Relaxed structures from a DFT study of Ni substituting for Al at the Σ5 (310)[001] symmetric tilt grain boundary in CsCl-type RhAl

They can include metastable forms and reference structures, such as a clean host or a free molecule. Learned potentials proposed many of the starting structures, and made any amorphous part.

A slab (Al77NiRh78, net moment 1.4 μB), relaxed in r2SCAN with the first 24 atoms held:
156
Lattice="8.9356 0 0 0 9.419 0 0 0 38.47" pbc="T T F"
Al 1.491 3.22 15.878
Al 4.47 3.22 15.878
Al 7.448 3.22 15.878
Rh 0.002 1.298 16.538
Rh 2.98 1.298 16.538
Rh 5.959 1.298 16.538
Al 1.491 6.065 16.52
Al 4.47 6.065 16.52
Al 7.448 6.065 16.52
Rh 0.002 4.334 17.822
Rh 2.98 4.334 17.822
Rh 5.959 4.334 17.822
Al 1.491 8.882 17.813
Al 4.47 8.882 17.813
Al 7.448 8.882 17.813
Rh 0.002 1.294 19.109
Rh 2.98 1.294 19.109
Rh 5.959 1.294 19.109
Al 1.491 6.041 19.126
Al 4.47 6.041 19.126
Al 7.448 6.041 19.126
Al 1.491 3.213 19.758
Al 4.47 3.213 19.758
Al 7.448 3.213 19.758
Ni 7.449 3.261 6.45
Al 1.396 3.191 6.497
Al 4.565 3.19 6.497
Rh 2.98 1.404 7.322
Rh 5.975 1.351 7.37
Rh 8.92 1.352 7.37
Al 1.494 8.913 8.123
Al 4.467 8.912 8.124
Rh 0.002 4.243 8.235
Rh 2.981 4.235 8.174
Rh 5.96 4.243 8.235
Al 7.448 8.885 8.16
Al 1.491 2.376 9.11
Al 4.47 2.376 9.109
Al 7.448 2.389 9.09
Rh 0.008 7.104 9.137
Rh 2.98 7.119 9.129
Rh 5.952 7.103 9.136
Al 1.5 5.219 9.975
Al 4.461 5.219 9.975
Al 7.449 5.226 10.002
Rh 0.002 0.48 10.103
Rh 2.98 0.488 10.089
Rh 5.958 0.479 10.103
Al 1.492 7.983 10.948
Al 4.468 7.983 10.947
Rh 0.003 3.306 11.018
Rh 2.981 3.308 11.006
Rh 5.959 3.306 11.017
Al 7.448 7.98 10.95
Al 1.491 1.413 11.943
Al 4.469 1.413 11.942
Al 7.448 1.415 11.941
Rh 0.004 6.097 11.979
Rh 2.981 6.095 11.973
Rh 5.957 6.097 11.979
Al 1.491 4.203 12.87
Al 4.469 4.203 12.87
Al 7.448 4.202 12.873
Rh 0.002 8.922 12.866
Rh 2.98 8.922 12.864
Rh 5.958 8.922 12.866
Rh 0.002 2.344 13.822
Rh 2.98 2.344 13.82
Rh 5.958 2.344 13.822
Al 1.493 7.047 13.834
Al 4.468 7.047 13.834
Al 7.448 7.047 13.834
Al 1.491 0.436 14.752
Al 4.47 0.436 14.752
Al 7.448 0.437 14.752
Rh 0.002 5.091 14.782
Rh 2.98 5.09 14.782
Rh 5.959 5.091 14.782
Rh 0.002 7.951 15.736
Rh 2.981 7.951 15.739
Rh 5.959 7.951 15.736
Rh 0.001 7.935 19.903
Rh 2.979 7.934 19.902
Rh 5.958 7.935 19.903
Al 1.491 0.421 20.874
Al 4.469 0.421 20.874
Al 7.448 0.422 20.874
Rh 0.001 5.08 20.887
Rh 2.98 5.079 20.886
Rh 5.959 5.08 20.887
Rh 0.001 2.323 21.838
Rh 2.98 2.323 21.837
Rh 5.958 2.323 21.838
Al 1.491 7.028 21.795
Al 4.469 7.029 21.795
Al 7.448 7.029 21.795
Al 1.491 4.175 22.772
Al 4.47 4.175 22.772
Al 7.448 4.175 22.772
Rh 0.002 8.91 22.781
Rh 2.98 8.91 22.781
Rh 5.959 8.91 22.781
Al 1.491 1.391 23.69
Al 4.47 1.391 23.69
Al 7.448 1.391 23.69
Rh 0.002 6.085 23.698
Rh 2.981 6.085 23.698
Rh 5.959 6.086 23.698
Al 1.491 7.978 24.649
Al 4.47 7.978 24.649
Al 7.448 7.978 24.649
Rh 0.002 3.262 24.662
Rh 2.981 3.262 24.662
Rh 5.959 3.262 24.662
Rh 0.002 0.46 25.596
Rh 2.98 0.46 25.596
Rh 5.959 0.46 25.596
Al 1.491 5.153 25.598
Al 4.47 5.153 25.598
Al 7.448 5.153 25.598
Rh 0.002 7.05 26.519
Rh 2.98 7.05 26.518
Rh 5.959 7.05 26.519
Al 1.491 2.331 26.576
Al 4.47 2.331 26.576
Al 7.448 2.331 26.576
Rh 0.002 4.205 27.451
Rh 2.981 4.205 27.451
Rh 5.959 4.205 27.451
Al 1.491 8.97 27.481
Al 4.47 8.97 27.481
Al 7.448 8.97 27.481
Al 1.491 6.105 28.411
Al 4.469 6.105 28.411
Al 7.448 6.105 28.411
Rh 0.003 1.449 28.512
Rh 2.981 1.449 28.512
Rh 5.96 1.449 28.512
Rh 0.002 8.02 29.274
Rh 2.981 8.019 29.274
Rh 5.959 8.02 29.274
Al 1.491 3.329 29.484
Al 4.47 3.329 29.484
Al 7.448 3.329 29.484
Rh 0.001 5.223 30.193
Rh 2.98 5.223 30.193
Rh 5.958 5.223 30.193
Al 1.491 0.413 30.344
Al 4.47 0.413 30.344
Al 7.449 0.413 30.344
Al 1.491 6.962 31.217
Al 4.47 6.962 31.217
Al 7.448 6.962 31.217
Rh 0.002 8.768 31.982
Rh 2.981 8.768 31.982
Rh 5.959 8.768 31.982

A slab (Al77NiRh78, net moment 1.5 μB), relaxed in r2SCAN with the first 24 atoms held:
156
Lattice="8.9356 0 0 0 9.419 0 0 0 38.47" pbc="T T F"
Al 1.491 3.22 15.878
Al 4.47 3.22 15.878
Al 7.448 3.22 15.878
Rh 0.002 1.298 16.538
Rh 2.98 1.298 16.538
Rh 5.959 1.298 16.538
Al 1.491 6.065 16.52
Al 4.47 6.065 16.52
Al 7.448 6.065 16.52
Rh 0.002 4.334 17.822
Rh 2.98 4.334 17.822
Rh 5.959 4.334 17.822
Al 1.491 8.882 17.813
Al 4.47 8.882 17.813
Al 7.448 8.882 17.813
Rh 0.002 1.294 19.109
Rh 2.98 1.294 19.109
Rh 5.959 1.294 19.109
Al 1.491 6.041 19.126
Al 4.47 6.041 19.126
Al 7.448 6.041 19.126
Al 1.491 3.213 19.758
Al 4.47 3.213 19.758
Al 7.448 3.213 19.758
Al 1.492 3.184 6.507
Al 4.47 3.184 6.507
Al 7.449 3.184 6.507
Rh 0.002 1.374 7.342
Rh 2.981 1.374 7.342
Rh 5.959 1.374 7.342
Al 1.491 8.889 8.114
Al 4.469 8.889 8.114
Al 7.448 8.889 8.114
Rh 0.003 4.237 8.2
Rh 2.981 4.237 8.2
Rh 5.96 4.237 8.2
Al 1.491 2.373 9.122
Al 4.47 2.373 9.122
Al 7.448 2.373 9.122
Rh 0.001 7.109 9.134
Rh 2.979 7.109 9.134
Rh 5.958 7.109 9.134
Al 1.491 5.227 9.983
Al 4.47 5.227 9.983
Al 7.448 5.227 9.983
Rh 0.002 0.483 10.089
Rh 2.98 0.483 10.089
Rh 5.959 0.483 10.089
Al 1.491 7.981 10.946
Al 4.469 7.981 10.946
Al 7.448 7.981 10.946
Rh 0.002 3.31 11.01
Rh 2.981 3.31 11.01
Rh 5.959 3.31 11.011
Al 1.491 1.412 11.94
Al 4.469 1.412 11.94
Al 7.448 1.412 11.94
Rh 0.002 6.096 11.978
Rh 2.98 6.096 11.978
Rh 5.959 6.096 11.978
Al 1.491 4.203 12.873
Al 4.469 4.203 12.873
Al 7.448 4.203 12.873
Rh 0.001 8.922 12.862
Rh 2.98 8.922 12.862
Rh 5.958 8.922 12.862
Rh 0.001 2.344 13.82
Rh 2.98 2.344 13.82
Rh 5.958 2.344 13.82
Al 1.491 7.047 13.834
Al 4.47 7.047 13.834
Al 7.448 7.047 13.834
Al 1.491 0.436 14.751
Al 4.469 0.436 14.751
Al 7.448 0.436 14.751
Rh 0.002 5.09 14.783
Rh 2.98 5.09 14.783
Rh 5.959 5.09 14.783
Rh 0.002 7.951 15.736
Rh 2.981 7.951 15.736
Rh 5.959 7.951 15.736
Rh 0.001 7.935 19.902
Rh 2.98 7.935 19.902
Rh 5.958 7.934 19.902
Al 1.491 0.421 20.874
Al 4.469 0.421 20.874
Al 7.448 0.421 20.874
Rh 0.001 5.079 20.885
Rh 2.98 5.079 20.885
Rh 5.958 5.079 20.886
Rh 0.001 2.323 21.836
Rh 2.98 2.323 21.836
Rh 5.958 2.323 21.838
Al 1.491 7.029 21.795
Al 4.47 7.029 21.795
Al 7.448 7.029 21.795
Al 1.491 4.176 22.771
Al 4.47 4.176 22.773
Al 7.448 4.176 22.773
Rh 0.001 8.909 22.778
Rh 2.981 8.909 22.778
Rh 5.959 8.909 22.78
Al 1.491 1.39 23.691
Al 4.47 1.391 23.693
Al 7.448 1.391 23.693
Rh 0.002 6.086 23.696
Rh 2.981 6.086 23.696
Rh 5.959 6.086 23.698
Rh 0.002 3.264 24.657
Rh 2.981 3.264 24.657
Rh 5.959 3.264 24.663
Al 1.491 7.981 24.65
Al 4.469 7.978 24.651
Al 7.449 7.978 24.651
Rh 0.001 0.457 25.586
Rh 2.981 0.457 25.586
Rh 5.959 0.457 25.595
Al 1.491 5.155 25.598
Al 4.467 5.154 25.603
Al 7.451 5.154 25.603
Rh 5.959 7.049 26.52
Rh 0.004 7.052 26.515
Rh 2.978 7.052 26.515
Al 1.491 2.333 26.569
Al 4.475 2.332 26.575
Al 7.443 2.332 26.575
Rh 0.005 4.209 27.445
Rh 2.977 4.209 27.446
Rh 5.959 4.21 27.453
Al 1.491 8.976 27.503
Al 4.466 8.963 27.484
Al 7.452 8.963 27.484
Al 1.491 6.1 28.413
Al 4.458 6.118 28.419
Al 7.46 6.117 28.419
Rh 2.996 1.445 28.457
Rh 5.959 1.443 28.519
Rh 8.922 1.445 28.457
Rh 0.012 8.021 29.285
Rh 2.971 8.021 29.285
Rh 5.959 8.025 29.279
Al 1.491 3.241 29.527
Al 4.462 3.315 29.459
Al 7.455 3.315 29.459
Rh 0.006 5.189 30.187
Rh 2.975 5.189 30.187
Rh 5.958 5.209 30.188
Al 4.402 0.415 30.333
Al 7.518 0.415 30.333
Ni 1.49 0.515 30.379
Al 1.491 6.945 31.187
Al 4.474 6.945 31.212
Al 7.444 6.945 31.211
Rh 5.96 8.795 31.949
Rh 2.986 8.696 31.989
Rh 8.933 8.697 31.99

A slab (Al77NiRh78, net moment 1.5 μB), relaxed in r2SCAN with the first 24 atoms held:
156
Lattice="8.9356 0 0 0 9.419 0 0 0 38.47" pbc="T T F"
Al 1.491 3.22 15.878
Al 4.47 3.22 15.878
Al 7.448 3.22 15.878
Rh 0.002 1.298 16.538
Rh 2.98 1.298 16.538
Rh 5.959 1.298 16.538
Al 1.491 6.065 16.52
Al 4.47 6.065 16.52
Al 7.448 6.065 16.52
Rh 0.002 4.334 17.822
Rh 2.98 4.334 17.822
Rh 5.959 4.334 17.822
Al 1.491 8.882 17.813
Al 4.47 8.882 17.813
Al 7.448 8.882 17.813
Rh 0.002 1.294 19.109
Rh 2.98 1.294 19.109
Rh 5.959 1.294 19.109
Al 1.491 6.041 19.126
Al 4.47 6.041 19.126
Al 7.448 6.041 19.126
Al 1.491 3.213 19.758
Al 4.47 3.213 19.758
Al 7.448 3.213 19.758
Al 4.484 3.178 6.514
Al 7.434 3.178 6.514
Al 1.492 3.156 6.609
Rh 3.012 1.358 7.353
Rh 5.959 1.366 7.356
Rh 8.906 1.358 7.353
Al 4.472 8.877 8.125
Al 7.446 8.877 8.125
Rh 3.012 4.248 8.21
Rh 5.959 4.232 8.213
Rh 8.907 4.248 8.209
Al 1.491 8.925 8.166
Ni 1.491 2.388 9.104
Al 4.449 2.37 9.138
Al 7.469 2.37 9.138
Rh 0.003 7.095 9.137
Rh 2.979 7.095 9.137
Rh 5.958 7.098 9.136
Al 1.491 5.184 9.982
Al 4.472 5.222 10.001
Al 7.447 5.222 10.001
Rh 0.001 0.479 10.091
Rh 2.982 0.479 10.09
Rh 5.959 0.477 10.095
Al 1.491 7.982 10.949
Al 4.466 7.985 10.945
Al 7.452 7.985 10.945
Rh -0.001 3.312 11.017
Rh 2.984 3.312 11.018
Rh 5.96 3.306 11.017
Al 1.491 1.424 11.909
Al 4.465 1.411 11.941
Al 7.453 1.411 11.941
Rh 0.005 6.101 11.98
Rh 2.978 6.101 11.98
Rh 5.959 6.099 11.981
Al 1.491 4.2 12.872
Al 4.466 4.202 12.871
Al 7.452 4.202 12.871
Rh 0.003 8.923 12.867
Rh 2.979 8.923 12.867
Rh 5.959 8.922 12.866
Rh 0.003 2.342 13.823
Rh 2.979 2.342 13.824
Rh 5.959 2.342 13.822
Al 1.491 7.05 13.836
Al 4.469 7.048 13.834
Al 7.449 7.048 13.834
Al 1.491 0.438 14.748
Al 4.468 0.436 14.751
Al 7.449 0.436 14.751
Rh 0.002 5.09 14.783
Rh 2.98 5.09 14.784
Rh 5.959 5.089 14.783
Rh 0.002 7.951 15.739
Rh 2.981 7.951 15.739
Rh 5.959 7.952 15.739
Rh 0.001 7.935 19.903
Rh 2.979 7.935 19.903
Rh 5.958 7.934 19.903
Al 1.491 0.422 20.874
Al 4.469 0.421 20.874
Al 7.448 0.421 20.874
Rh 0.001 5.08 20.887
Rh 2.98 5.08 20.887
Rh 5.959 5.079 20.887
Rh 0.001 2.323 21.838
Rh 2.98 2.323 21.838
Rh 5.958 2.323 21.838
Al 1.491 7.029 21.795
Al 4.469 7.029 21.795
Al 7.448 7.029 21.795
Al 1.491 4.175 22.772
Al 4.47 4.175 22.772
Al 7.448 4.175 22.772
Rh 0.002 8.91 22.782
Rh 2.98 8.91 22.782
Rh 5.959 8.91 22.781
Al 1.491 1.391 23.691
Al 4.469 1.391 23.691
Al 7.448 1.391 23.691
Rh 0.002 6.086 23.698
Rh 2.981 6.086 23.698
Rh 5.959 6.085 23.698
Al 1.491 7.978 24.65
Al 4.47 7.978 24.649
Al 7.448 7.978 24.649
Rh 0.002 3.262 24.662
Rh 2.981 3.262 24.662
Rh 5.959 3.262 24.662
Rh 0.002 0.46 25.596
Rh 2.98 0.46 25.596
Rh 5.959 0.46 25.596
Al 1.491 5.153 25.598
Al 4.47 5.153 25.598
Al 7.448 5.153 25.598
Rh 0.002 7.05 26.519
Rh 2.98 7.05 26.519
Rh 5.959 7.05 26.519
Al 1.491 2.331 26.577
Al 4.47 2.331 26.576
Al 7.448 2.331 26.576
Rh 0.002 4.205 27.452
Rh 2.981 4.205 27.452
Rh 5.959 4.205 27.452
Al 1.491 8.97 27.481
Al 4.47 8.97 27.481
Al 7.448 8.97 27.481
Al 1.491 6.105 28.411
Al 4.469 6.105 28.411
Al 7.448 6.105 28.411
Rh 0.002 1.449 28.513
Rh 2.981 1.449 28.513
Rh 5.959 1.449 28.513
Rh 0.002 8.02 29.275
Rh 2.981 8.02 29.275
Rh 5.959 8.02 29.274
Al 1.491 3.329 29.484
Al 4.47 3.329 29.484
Al 7.448 3.329 29.484
Rh 0.001 5.223 30.193
Rh 2.98 5.223 30.193
Rh 5.958 5.223 30.193
Al 1.491 0.413 30.344
Al 4.47 0.413 30.344
Al 7.448 0.413 30.344
Al 1.491 6.962 31.218
Al 4.47 6.962 31.218
Al 7.448 6.962 31.218
Rh 0.002 8.768 31.982
Rh 2.981 8.768 31.982
Rh 5.959 8.768 31.982

A slab (Al77NiRh78, net moment 1.5 μB), relaxed in r2SCAN with the first 24 atoms held:
156
Lattice="8.9356 0 0 0 9.419 0 0 0 38.47" pbc="T T F"
Al 1.491 3.22 15.878
Al 4.47 3.22 15.878
Al 7.448 3.22 15.878
Rh 0.002 1.298 16.538
Rh 2.98 1.298 16.538
Rh 5.959 1.298 16.538
Al 1.491 6.065 16.52
Al 4.47 6.065 16.52
Al 7.448 6.065 16.52
Rh 0.002 4.334 17.822
Rh 2.98 4.334 17.822
Rh 5.959 4.334 17.822
Al 1.491 8.882 17.813
Al 4.47 8.882 17.813
Al 7.448 8.882 17.813
Rh 0.002 1.294 19.109
Rh 2.98 1.294 19.109
Rh 5.959 1.294 19.109
Al 1.491 6.041 19.126
Al 4.47 6.041 19.126
Al 7.448 6.041 19.126
Al 1.491 3.213 19.758
Al 4.47 3.213 19.758
Al 7.448 3.213 19.758
Al 1.492 3.184 6.507
Al 4.47 3.184 6.507
Al 7.449 3.184 6.507
Rh 0.002 1.374 7.342
Rh 2.981 1.374 7.342
Rh 5.959 1.374 7.342
Al 1.491 8.889 8.114
Al 4.469 8.889 8.114
Al 7.448 8.889 8.114
Rh 0.003 4.237 8.2
Rh 2.981 4.237 8.2
Rh 5.96 4.237 8.2
Al 1.491 2.373 9.122
Al 4.47 2.373 9.122
Al 7.448 2.373 9.122
Rh 0.001 7.11 9.134
Rh 2.979 7.11 9.134
Rh 5.958 7.11 9.134
Al 1.491 5.227 9.983
Al 4.47 5.227 9.983
Al 7.448 5.227 9.983
Rh 0.002 0.483 10.089
Rh 2.98 0.483 10.089
Rh 5.959 0.483 10.089
Al 1.491 7.981 10.947
Al 4.469 7.981 10.947
Al 7.448 7.981 10.947
Rh 0.002 3.31 11.01
Rh 2.981 3.31 11.01
Rh 5.959 3.31 11.01
Al 1.491 1.412 11.94
Al 4.469 1.412 11.94
Al 7.448 1.412 11.94
Rh 0.002 6.096 11.978
Rh 2.98 6.096 11.978
Rh 5.959 6.096 11.978
Al 1.491 4.203 12.873
Al 4.47 4.203 12.873
Al 7.448 4.203 12.873
Rh 0.001 8.922 12.862
Rh 2.98 8.922 12.862
Rh 5.958 8.922 12.862
Rh 0.002 2.344 13.82
Rh 2.98 2.344 13.82
Rh 5.958 2.344 13.82
Al 1.491 7.047 13.834
Al 4.47 7.047 13.834
Al 7.448 7.047 13.834
Al 1.491 0.436 14.751
Al 4.469 0.436 14.751
Al 7.448 0.436 14.751
Rh 0.002 5.09 14.783
Rh 2.98 5.09 14.783
Rh 5.959 5.09 14.783
Rh 0.002 7.951 15.736
Rh 2.981 7.951 15.736
Rh 5.959 7.951 15.736
Rh 0.001 7.935 19.902
Rh 2.98 7.935 19.902
Rh 5.958 7.935 19.903
Al 1.491 0.422 20.874
Al 4.469 0.422 20.874
Al 7.448 0.422 20.875
Rh 0.001 5.079 20.886
Rh 2.98 5.079 20.885
Rh 5.959 5.079 20.886
Rh 0.001 2.323 21.837
Rh 2.98 2.323 21.837
Rh 5.958 2.323 21.838
Al 1.491 7.029 21.795
Al 4.469 7.029 21.795
Al 7.448 7.029 21.795
Al 1.491 4.175 22.771
Al 4.47 4.175 22.771
Al 7.448 4.175 22.771
Rh 0.002 8.91 22.78
Rh 2.98 8.91 22.78
Rh 5.959 8.91 22.782
Al 1.491 1.39 23.691
Al 4.47 1.39 23.692
Al 7.448 1.39 23.693
Rh 0.002 6.086 23.697
Rh 2.981 6.086 23.697
Rh 5.959 6.086 23.696
Rh 0.002 3.263 24.659
Rh 2.981 3.263 24.659
Rh 5.959 3.263 24.662
Al 1.491 7.978 24.65
Al 4.47 7.978 24.651
Al 7.448 7.978 24.651
Rh 0.001 0.458 25.595
Rh 2.981 0.458 25.595
Rh 5.959 0.458 25.599
Al 1.491 5.154 25.598
Al 4.47 5.155 25.596
Al 7.448 5.156 25.596
Rh 0.002 7.049 26.518
Rh 2.98 7.049 26.518
Rh 5.959 7.05 26.518
Al 1.491 2.329 26.569
Al 4.471 2.332 26.574
Al 7.447 2.332 26.574
Rh -0.001 4.203 27.44
Rh 2.983 4.203 27.44
Rh 5.959 4.211 27.453
Al 1.491 8.965 27.488
Al 4.468 8.963 27.491
Al 7.45 8.963 27.49
Al 1.491 6.123 28.421
Al 4.468 6.105 28.418
Al 7.45 6.105 28.418
Rh 2.986 1.45 28.5
Rh 5.96 1.454 28.512
Rh 8.933 1.451 28.5
Rh 2.984 8.023 29.291
Rh 5.959 8.014 29.28
Rh 8.934 8.023 29.292
Al 1.491 3.316 29.44
Al 4.478 3.339 29.48
Al 7.44 3.339 29.48
Rh 0.013 5.192 30.162
Rh 2.969 5.192 30.163
Rh 5.959 5.239 30.21
Al 1.492 0.419 30.331
Al 4.489 0.424 30.346
Al 7.43 0.424 30.346
Ni 1.49 7.005 31.181
Al 4.393 6.953 31.223
Al 7.525 6.952 31.224
Rh 5.959 8.71 31.979
Rh 2.998 8.843 31.966
Rh 8.92 8.844 31.966
